Calculated properties

ordered Mg0.25Hg0.75Te (P-43m); r2SCAN; volume per atom: 35.1 Å3/atom
Mg2AuIn (P4/mmm); PET-OMAD-S (machine-learned potential); minimum optical phonon frequency ω_min at the Γ point (imaginary modes negative): 62.34 cm-1